First-principles data

crystal	symmetry	theory	crystal density [g/cm3]	average nearest-neighbor distance ⟨dNN⟩ [angstrom]	cell parameter a [angstrom]	c-axis lattice parameter [angstrom]	average Zr-site bond length (6 nearest neighbors) [angstrom]
S2Se4Te4Zr5	P3m1, trigonal	r2SCAN+D3(BJ)	5.529	2.726	3.827	31.88	2.750